formula	space group	system	theory	remark	result
antimony–thallium neutral-atom pair in isolation	-	lowest-lying state found, measured from the free-atom dissociation limit	scalar-relativistic ωB97M-V	not checked against measurements; lacks spin-orbit coupling, which matters here	energy relative to the separated atoms at R = 1.2 Å 146.0 eV; energy relative to the separated atoms at R = 1.3 Å 94.22 eV; energy relative to the separated atoms at R = 1.4 Å 61.19 eV; energy relative to the separated atoms at R = 1.5 Å 39.85 eV; energy relative to the separated atoms at R = 1.6 Å 25.91 eV; energy relative to the separated atoms at R = 1.8 Å 10.60 eV
the reaction Si3H8* → SiH3SiHSiH3* + H* on Si-terminated tetragonal MoSi2(112) precovered with 12.1 O per nm²	-	1.24 nm² cell	RPBE//rev-vdW-DF2	the layer has a lower arrangement that the search missed; the surface itself rearranges; may include a further rebuilding of the surface	energy of the activated complex relative to the reactant in the gas phase 1.42 eV
the aqueous cleavage of the Hf-O bond of Hf(OH)3-OY(OH)2(H2O) (a cluster model of doped or mixed HfO2) by water	-	3 further explicit waters, in pure water, hydrolysis	ωB97M-V/C-PCM//B3LYP-D4	this method missed its lab check; the change with temperature is unreliable; the metal has fewer neighbors than in many solids, so may react far more easily than its film; the metal may hold too few waters; ωB97M-V's barriers on metals are below measured ones; forms with a further bridge, which can be much lower, were left out	common logarithm of the transition-state theory (TST) rate per bond per second in pure water at 80 °C -1.7; common logarithm of the transition-state theory (TST) rate per bond per second in pure water at 160 °C 0.7
V_O in a-In-Ga-Zn-O (In:Ga:Zn = 4:1:1)	-	number of atoms: 174, sample index: 3, Fermi level: CBM, reference: ½O₂	DD-PBE0	a learned potential made the glass; not checked against measurements	min. E_f over sites (charge state +2) 2.65 eV; min. E_f over sites (charge state 0) 2.67 eV
InGaZnO₄ (amorphous, quench rate = 3 K/ps)	-	O atom (bonded to 2 Ga and 1 Zn; 2.75 Å from the defect) at an O vacancy holding two H (charge +2; as one H on metal and a hydroxyl; the missing O was bonded to 1 In, 1 Ga and 2 Zn; nearest metals Ga at 1.9 Å, Zn at 2.1 Å, Zn at 2.5 Å, In at 2.6 Å and Ga at 3.5 Å)	LAK on r²SCAN geometries	such values missed their lab check; a learned potential made the glass; includes a lasting rearrangement of the glass	¹⁷O quadrupole coupling constant (C_Q) 3.96 MHz
a Si dangling bond (backed by two Ge and one Si) with N in place of the Si near the interface of HfO2/SiO2 on Si0.75Ge0.25(001) strained to Si	-	0.6 Å into the Si0.75Ge0.25 from interface 4, the lower (001) face of Si0.75Ge0.25 against SiO2	DFT-r2SCAN	one site in one model; shallow levels aren't counted	charge state stable throughout the band gap of Si₀.₇₅Ge₀.₂₅ 0.00 e
Si2N2O	Cmc21	Zn on Si's site, charge 0, spin 1, about C1 symmetry, nucleus: Zn with 1 O at 1.82 Å and 3 N at 1.92 to 1.99 Å, part of the defect, 1.95 Å from the atom with the most spin	DD-PBE0 on HSE06 geometries	-	C_Q(⁶⁷Zn) 23.3 MHz; spin-up minus spin-down electron count in the atom's Voronoi cell 0.027 electrons
α-cristobalite SiO₂(101) slab bearing 4.9 single silanols (≡Si-OH) per square nanometer of surface	-	gain peak (mostly the N-C stretch of CH3 bonded to N) in the infrared difference spectrum (after less before, reacting groups only, field normal to the surface, 20 cm-1 line width) of the step O-H* + Hf(NEtMe)4 → O-Hf(NEtMe)3* + HNEtMe, supercell cross-section 1.6 nm²	r²SCAN+rVV10	not checked against measurements; the product may have lower forms	ΔI_IR gained per cell (equal-height single line) 14 km/mol
H atom loss from gaseous GeH₂Br₂ to form GeHBr₂	-	-	r²SCAN-D4//ωB97X-D3(BJ)	not checked against measurements	dissociation energy at 0 K 3.17 eV
ZrBr4 adsorbed on Si-terminated ZrSi2(021) (axes c < a < b)	-	-	detailed balance with unit sticking on rev-vdW-DF2	this method missed its lab check on binding energies	log10 of the rate constant for desorption in s⁻¹ at 200 °C -0.2; log10 of the rate constant for desorption in s⁻¹ at 300 °C 2.9; log10 of the rate constant for desorption in s⁻¹ at 400 °C 5.0
fcc Cu Σ11 (113)[11̄0] symmetric tilt GB with Mg at the boundary	-	substitutional at Cu site, 3.14 solute atoms/nm²	PBEsol + Landauer transport	the same calculation in r2SCAN missed its lab check on pure metals' clean boundaries; may not be converged	ΔRA relative to the clean boundary 0.0284 fΩ m²; area-normalized resistance 0.0935 fΩ m²; mean probability of electron backscattering at the interface 9.61 %; conductance per area from the Landauer formula 1.028 ×10¹⁵ S/m²
non-crystalline HfO₂ with 6.7 surface OH groups per square nanometer	-	1-hexene adsorbed, in-plane cell area 1.19 nm², pressure of the gas 10 Pa	transition-state theory on optB88-vdW//r²SCAN+rVV10	not checked against measurements; one patch of a glass that a learned potential made	log10 θ_eq of the intact molecule at 250 °C, neglecting reactions -4.3